reaction Al(CH3CH(CH2)CH3)(hfac)* → Al(hfac)* + CH3CH(CH2)CH3* on Al/Cu-terminated θ-CuAl2(101), hfac: hexafluoroacetylacetonate; rev-vdW-DF2; length of the breaking Al-C bond in the transition state: 2.61 Å; magnitude of the imaginary vibrational wavenumber at the saddle point, slab kept rigid: 71 cm-1; net QTAIM charge on the adsorbate in the transition state: -1.17 e; ZPE correction to the forward barrier: -0.03 eV
Al(CH₃)₃* → Al(CH₃)₂* + CH₃* on Br-precovered, Al-terminated Al₃Ta(110) (7.2 Br/nm²), slab area 1.4 × 10⁻¹⁴ cm² per cell; rev-vdW-DF2 (remark: the layer has a lower arrangement that the search missed; the surface itself rearranges; counts from the reactant's rearranged layer; may include a further rebuilding of the surface); length of the breaking Al-C bond in the transition state: 2.81 Å; magnitude of the imaginary vibrational wavenumber at the saddle point, slab kept rigid: 70 cm-1; net QTAIM charge on the adsorbate in the transition state: 0.08 e; ZPE correction to the forward barrier: 0.02 eV
reaction Al(CH3)2Cl* → Al(CH3)Cl* + CH3* on Al-terminated γ-TiAl(110) precovered with 17.5 Al per nm², slab area 1.37 × 10⁻¹⁴ cm² per cell; rev-vdW-DF2 (remark: the barrier may be too high, as the path starts above the reactants' lowest state); length of the breaking Al-C bond in the transition state: 2.73 Å; magnitude of the imaginary vibrational wavenumber at the saddle point, slab kept rigid: 39 cm-1; net QTAIM charge on the adsorbate in the transition state: -1.04 e; ZPE correction to the forward barrier: -0.01 eV
the reaction AlH(MeCp)* → AlH* + (MeCp)* on Al-terminated D023-ZrAl3(110); rev-vdW-DF2; length of the breaking Al-C bond in the transition state: 2.41 Å; magnitude of the imaginary vibrational wavenumber at the saddle point, slab kept rigid: 36 cm-1; net QTAIM charge on the adsorbate in the transition state: -0.69 e; ZPE correction to the forward barrier: -0.04 eV
the reaction Al(CH3CH(CH2)CH3)2(EtCp)* → Al(CH3CH(CH2)CH3)(EtCp)* + CH3CH(CH2)CH3* on Al-terminated Ni2Al3(10-11); rev-vdW-DF2 (remark: the barrier may be too low, as DFT didn't follow the whole path); length of the breaking Al-C bond in the transition state: 2.87 Å; magnitude of the imaginary vibrational wavenumber at the saddle point, slab kept rigid: 95 cm-1; net QTAIM charge on the adsorbate in the transition state: -2.04 e; ZPE correction to the forward barrier: 0.00 eV
the reaction Al(Cp)* → Al* + (Cp)* on Al/Ru-terminated RuAl(110); rev-vdW-DF2; length of the breaking Al-C bond in the transition state: 2.65 Å; magnitude of the imaginary vibrational wavenumber at the saddle point, slab kept rigid: 238 cm-1; net QTAIM charge on the adsorbate in the transition state: 0.45 e; ZPE correction to the forward barrier: -0.04 eV
reaction Al(N(CH3)2)(Cp)* → Al(N(CH3)2)* + (Cp)* on Al/Cu-terminated η2-CuAl(001) (axes b < c < a); rev-vdW-DF2; length of the breaking Al-C bond in the transition state: 2.56 Å; magnitude of the imaginary vibrational wavenumber at the saddle point, slab kept rigid: 45 cm-1; net QTAIM charge on the adsorbate in the transition state: -0.62 e; ZPE correction to the forward barrier: -0.03 eV